Within r2SCAN, Sr<sub>6</sub>CdPb<sub>2</sub> (P-62m) is found to have a mean atomic volume of 40.0 Å³ per atom.
Within r2SCAN, KAsTe<sub>2</sub> (C2/c) is found to have a calculated band gap of 1.10 eV.
Within r2SCAN, NaGaH<sub>4</sub> (C222<sub>1</sub>) is found to have a net spin moment of 0.00 μ_B/atom.
RbGeI<sub>3</sub> (Pm-3m) was studied in HSEsol, where its net spin moment equals 0.00 μ_B/atom.
Ho<sub>2</sub>NiMnO<sub>6</sub> double perovskite was studied in r²SCAN+U, where its E<sub>form</sub> equals -2.91 eV/atom.
MnSeO<sub>3</sub> (C2/m) was studied in r²SCAN+U, where its net spin moment equals 0.00 μ_B/atom.
K<sub>2</sub>ZnTiO<sub>4</sub> (I-4) was studied in r²SCANh, where its mean atomic volume equals 15.8 Å³ per atom.
CaSi<sub>5</sub>P<sub>5</sub>F<sub>2</sub> (R3m) was studied in r²SCAN+rVV10, where its mean atomic volume equals 19.0 Å³ per atom.
InGa3O3N2 (P63mc) was studied in r2SCAN, where its density equals 6.42 g cm⁻³, its formation energy ΔE<sub>cp</sub> relative to the most competing phases equals 27 meV/atom and its crystal binding energy relative to isolated atoms equals 4.58 eV/atom.
Within r2SCAN, Co<sub>7</sub>Se<sub>8</sub> (P-3m1) (remark: the magnetic order is undecided) is found to have a net spin moment of 0.11 μ_B/atom.
U2BC (P21/m) (no spin) was studied in r2SCAN, where its E<sub>form</sub> equals -0.17 eV/atom.
Within r²SCAN+rVV10, LiBi<sub>2</sub>AuSe<sub>4</sub> (C2/c) is found to have a net spin moment of 0.00 μ_B/atom.
Within r2SCAN, BaRhAsH (P4/nmm) (remark: the magnetic order is undecided) is found to have a maximum atomic magnetic moment μ<sub>max</sub> of 0.31 μ_B, a volume magnetization μ<sub>0M</sub> of 0.05 T, an absolute value of the spin polarization at E<sub>F</sub> of 26 % and an energy by which FM order is favored over the best competing order of 0.0 meV per magnetic atom.
NaNbO<sub>3</sub> (Pnma) was studied in PBE, where its E<sub>form</sub> equals -2.35 eV/atom. Measurements on NaNbO3 (Pbcm) find a formation enthalpy of -1315.9 kJ/mol (298 K).
Cs<sub>2</sub>AgF<sub>4</sub> (Cmce) was studied in r²SCAN+rVV10, where its E<sub>form</sub> equals -2.37 eV/atom.
Within r2SCAN, Zr<sub>3</sub>TaMoC<sub>5</sub> (R3m) is found to have a density of 8.45 g cm⁻³, a crystal binding energy relative to isolated atoms of 7.62 eV/atom and a density of states at the Fermi level of 0.29 per eV per atom.
Within r2SCAN, CoAlO<sub>3</sub> (R-3) is found to have an E<sub>form</sub> of -2.27 eV/atom.
ordered Cs<sub>0.5</sub>Rb<sub>0.5</sub>FeTe<sub>2</sub> (P2/c) was studied in r²SCAN+rVV10, where its E<sub>form</sub> equals -0.65 eV/atom.
FePd<sub>5</sub>Si (P4/mmm) was studied in r2SCAN, where its density equals 9.90 g cm⁻³, its formation energy ΔE<sub>cp</sub> relative to the most competing phases equals 10 meV/atom, its crystal binding energy relative to isolated atoms equals 4.67 eV/atom and its density of states at the Fermi level equals 0.31 per eV per atom.
Be(BF<sub>4</sub>)<sub>2</sub> (I-42d) was studied in r2SCAN, where its density equals 1.83 g cm⁻³, its formation energy ΔE<sub>cp</sub> relative to the most competing phases equals 32 meV/atom and its crystal binding energy relative to isolated atoms equals 5.21 eV/atom.
Ni<sub>3</sub>(BO<sub>3</sub>)<sub>2</sub> (Pnnm) (double counting: following, kelvin: 600) was studied in PBEsol+DMFT at 600 K, paramagnetic, where its calculated energy gap of the paramagnetic state from dynamical mean-field theory equals 5.3 eV, its largest long-lived local moment along one axis in paramagnetic DMFT equals 1.9 μ_B and its largest equal-time local moment ⟨m_z²⟩^(1/2) from dynamical mean-field theory (DMFT) equals 1.92 μ_B.
VCo<sub>6</sub>Be<sub>16</sub> (Fd-3m) was studied in r2SCAN, where its bulk modulus equals 143 GPa.
MnTiO<sub>3</sub> (R3c) was studied in PBEsol, where its density equals 4.83 g cm⁻³. In the lab, it shows a density of 4.68 g/cm³ (LiNbO3 structure (MnTiO3-II)).
NaClO<sub>4</sub>·H<sub>2</sub>O (C2/c) was studied in r²SCAN+rVV10, where its density equals 2.22 g cm⁻³, its formation energy ΔE<sub>cp</sub> relative to the most competing phases equals 37 meV/atom and its crystal binding energy relative to isolated atoms equals 3.20 eV/atom. When NaClO4(H2O) (rhombohedral) is measured, the density is 2.02 g/cm³.